DFT results

Q: What does r2SCAN give for monoclinic HfNbBi (C2/m)?
A: The number of electrons in occupied 5d states per Hf atom is 2.9, the Hf 5d-band center vs. EF (occupied states) is -1.68 eV, the number of electrons in occupied 4d states per Nb atom is 4.4, the Nb 4d-band center vs. EF (occupied states) is -1.62 eV, the number of electrons in occupied 6s states per Bi atom is 1.7 and the Bi 6s-band center vs. EF (occupied states) is -11.20 eV.

Task: estimate the r2SCAN+rVV10 result for orthorhombic C₁₀H₁₀Cl₆N₂Pt (Ibam).
Answer: E_form -0.3 eV/atom

Task: estimate the r2SCAN result for hexagonal Zr₄SnGeC₂ (P-6m2).
Answer: interband part of Im ε(ω) at a photon energy of 0.5 eV 50, interband part of Im ε(ω) at a photon energy of 0.75 eV 27, interband part of Im ε(ω) at a photon energy of 1 eV 23, interband part of Im ε(ω) at a photon energy of 1.25 eV 21, interband part of Im ε(ω) at a photon energy of 1.5 eV 21 and interband part of Im ε(ω) at a photon energy of 2 eV 18

Task: estimate the r2SCAN result for orthorhombic Ba₂Ga₅Ge (Cmcm).
Answer: interband part of Im ε(ω) at a photon energy of 3 eV 17 and interband part of Im ε(ω) at a photon energy of 5 eV 5.6

Q: What does r2SCAN give for RbOH (Cmc21)?
A: The pressure derivative of the band gap is 168 meV/GPa, the calculated band gap volume deformation potential is -4.36 eV, the calculated rate of change of the minimum vertical gap with the natural logarithm of volume is -4.36 eV and the hydrostatic bulk modulus is 25.9 GPa.

Q: What does r2SCAN give for cubic ZrVCo₄ (F-43m)?
A: The interband part of Im ε(ω) at a photon energy of 3 eV is 16 and the interband part of Im ε(ω) at a photon energy of 5 eV is 8.8.

Q: What does r2SCAN give for V2FeRu (P4/mmm)?
A: The electric field gradient Vzz at Ru is 0.54 ×10²¹ V/m², the asymmetry parameter of the electric field gradient at Ru is 0.00, the Ru quadrupolar coupling magnitude is 6.06 MHz and the Ru NQR frequency ν_NQR (highest line) is 1.82 MHz.

Q: What does r2SCAN+rVV10 give for C11H14Cl3NO3 (P21)?
A: The energy offset between the first and second valence bands is 0.00 eV.